DFT results

When PbIn2PaBr8 [P2/m] is calculated with HSE06, the theoretical energy band gap is 2.8 eV.
When RbCuInF6 [Imma] is calculated with HSE06, the theoretical energy band gap is 4.5 eV.